aluminum (100) surface, bare before adsorption, with 18.9 × 10¹⁴ Cl atoms/cm² adsorbed, 1.27 nm² surface cell by r2SCAN+rVV10 (remark: a rebuilt layer, which a real surface needn't reach) -> ⟨q$_{Bader}$⟩ before modification, lifted surface Al bonded to 3 added Cl 0.00 e, mean Al–Al back-bond length before modification (intact bonds, lifted surface Al bonded to 3 added Cl) 2.820 angstrom, post-modification mean bond distance of intact back bonds to Al for lifted surface Al coordinated by 3 added Cl 2.984 angstrom
AlN(10$\bar{1}$0) slab with 2.2 HF per nm² adsorbed on its originally bare surface, 0.93 nm² surface cell by r2SCAN+rVV10 -> average Bader charge, before surface modification, on surface Al atoms that receive 1 added F 2.43 e, average Bader charge on surface Al atoms with 1 added F, after surface modification 2.54 e, avg. Al-N back bond length, surface before modification, intact bonds, surface Al with 1 added F 1.810 angstrom, post-modification average Al–N back-bond distance (unbroken bonds) at surface Al sites with 1 added F 1.879 angstrom
molybdenum (100) surface, bare before adsorption, with 1.3 × 10¹⁴ F atoms/cm² adsorbed, 0.79 nm² surface cell by r2SCAN+rVV10 (remark: a rebuilt layer, which a real surface needn't reach; r2SCAN+rVV10's magnetism here may be an artefact) -> average Bader charge, before surface modification, on surface Mo atoms that receive 1 added F -0.10 e, average Bader charge on surface Mo atoms with 1 added F, after surface modification 0.27 e, average backbond length to Mo before the modification for surface Mo bound to 1 of the added F (intact backbonds only) 2.692 angstrom, final mean length of surviving Mo–Mo back bonds at surface Mo coordinated by 1 added F 2.736 angstrom
(111) surface of cubic bixbyite Y$_{2}$O$_{3}$, initially clean, following adsorption of 9.3 HCl nm⁻², 1.94 nm² surface cell by r2SCAN+rVV10 (remark: a rebuilt layer, which a real surface needn't reach) -> average Bader charge, before surface modification, on surface Y atoms that receive 2 added Cl 2.19 e, average Bader charge on surface Y atoms with 2 added Cl, after surface modification 2.22 e, avg. Y-O back bond length, surface before modification, intact bonds, surface Y with 2 added Cl 2.286 angstrom, post-modification average Y–O back-bond distance (unbroken bonds) at surface Y sites with 2 added Cl 2.299 angstrom
HF-treated MoO$_{3}$(010) (alpha phase, bare before treatment, 10.8 molecules adsorbed per nm²), 1.29 nm² surface cell by r2SCAN+rVV10 (remark: a rebuilt layer, which a real surface needn't reach; the slab may be too thin) -> ⟨q$_{Bader}$⟩ before modification, lifted surface Mo bonded to 3 added F 2.80 e, Bader charge after modification (mean), lifted surface Mo bonded to 3 added F 2.99 e
initially bare Si(100), with buckled dimers (p(2×2)), after adsorbing 6.8 HF per nm², 1.18 nm² cell by r2SCAN+rVV10 (remark: a rebuilt layer, which a real surface needn't reach) -> average Bader charge, before surface modification, on surface Si atoms that receive 1 added H -0.10 e, average Bader charge on surface Si atoms with 1 added H, after surface modification 0.72 e, average backbond length to Si before the modification for surface Si bound to 1 of the added H (intact backbonds only) 2.367 angstrom, final mean length of surviving Si–Si back bonds at surface Si coordinated by 1 added H 2.353 angstrom
a-HfO$_{2}$ (6.7 OH/nm²) with 6.7 HCl/nm² adsorbed, 1.20 nm² surface cell by r2SCAN+rVV10 (remark: a rebuilt layer, which a real surface needn't reach; one patch of a glass that a learned potential made) -> average Bader charge, before surface modification, on surface O atoms that receive 1 added H -1.31 e, average Bader charge on surface O atoms with 1 added H, after surface modification -1.29 e, avg. O-Hf back bond length, surface before modification, intact bonds, surface O with 1 added H 2.186 angstrom, post-modification average O–Hf back-bond distance (unbroken bonds) at surface O sites with 1 added H 2.381 angstrom
initially bare GaN(10-10), after adsorbing 18.3 F per nm², 0.99 nm² cell by r2SCAN+rVV10 (remark: a rebuilt layer, which a real surface needn't reach) -> ⟨q$_{Bader}$⟩ before modification, lifted surface Ga bonded to 4 added F 1.55 e, Bader charge after modification (mean), lifted surface Ga bonded to 4 added F 2.04 e, mean d(Ga–N) of intact back bonds before modification (lifted surface Ga bearing 4 added F) 1.809 angstrom, average length of the remaining back bonds to N on the modified surface, for lifted surface Ga binding 4 added F 1.868 angstrom